Calculated properties

With N12, we obtain for hexagonal HfTe₂ (hafnium ditelluride) in P6₃mc a calculated band gap of 0.00 eV. Calculations on tetragonal RbAg₂H₂F in I4/mmm (at the lattice parameters of RbK₂H₂F) with DD-RSH-CAM yield a calculated band gap of 3.45 eV. Calculations on monoclinic RhPt₅ intermetallic in C2/m (under uniaxial strain of +1.2% in the [100] direction) with DFT-HSE06 yield a calculated band gap of 0.00 eV. With DFT-HSE06, we obtain for trigonal rubidium magnesium bismuth bromide (RbMgBiBr₆) in P312 (at the lattice parameters of CsMgBiBr₆) a calculated band gap of 4.32 eV. With DFT-PBEsol, we obtain for monoclinic HfTaNb₇ intermetallic in Cm a calculated band gap of 0.00 eV. With DFT-HSE06, we obtain for rhombohedral barium magnesium telluride (Ba₄MgTe₅) in R-3m a calculated band gap of 2.12 eV. With HSE03, we obtain for monoclinic BaHOAt in C2/m a calculated band gap of 3.80 eV. With r²SCAN-L, we obtain for Hf4PtCu in P4/mmm a calculated band gap of 0.00 eV. With DFT-r2SCAN, we obtain for cubic palladium copper antimonide (PdCu₄Sb) in F-43m (at 4 GPa) a calculated band gap of 0.00 eV. With DFT-PBEsol, we obtain for tetragonal zirconium nickel silicide (ZrNi₂Si₂) in I4/mmm (at 2.5 GPa) a calculated band gap of 0.00 eV. With DFT-HSE06, we obtain for Hg2B in P-3m1 a calculated band gap of 0.00 eV. With HSEsol, we obtain for NaSrInF6 in P312 (at 10 GPa) a calculated band gap of 7.91 eV. With DFT-r2SCAN, we obtain for hexagonal magnesium niobium boride (MgNb₂B₆) in P6/mmm a calculated band gap of 0.00 eV. With DFT (LDA), we obtain for trigonal indium aluminum nitride (In₂AlN₃) in P-3m1 (at 6 GPa) a calculated band gap of 1.35 eV. With HSE12s+SOC, we obtain for orthorhombic tantalum tungsten molybdenum carbide (TaWMo₂C₄) in Pmm2 a calculated band gap of 0.00 eV. Calculations on rhombohedral Ag₂SiTeO₆ in R3 with DD-RSH-CAM+SOC yield a calculated band gap of 3.99 eV. With PBEsol+SOC, we obtain for Co2FeAl in Fm-3m (-2.4% uniaxial strain along [001]) a calculated band gap of 0.00 eV. Calculations on trigonal SrZrSO₆ in P312 (under +1.2% shear between [11-20] and [0001]) with DFT-r2SCAN yield a calculated band gap of 2.85 eV. With DFT-PBEsol, we obtain for Zn2InPN4 in I-4 a calculated band gap of 1.46 eV. With HISS, we obtain for tetragonal ReNCl₄ (rhenium nitride tetrachloride) in I4 (at 4 GPa) a calculated band gap of 2.08 eV. With DFT-HSE06, we obtain for Cs3RbNa2As2 in P3m1 (on the lattice of Cs3RbNa2P2) (remark: doubtful: it relaxed to a cell whose proportions differ from the given one's by over 8%) a calculated band gap of 0.63 eV. With DFT-HSE06, we obtain for cubic beryllium mercury telluride (Be₃HgTe₄) in P-43m a calculated band gap of 1.71 eV. Calculations on TiTaS3Se in P3m1 with DFT-HSE06 yield a calculated band gap of 0.00 eV. Calculations on tetragonal tungsten ruthenium silicide (WRu₃Si₂) in P4/mmm with DFT (LDA) yield a calculated band gap of 0.00 eV.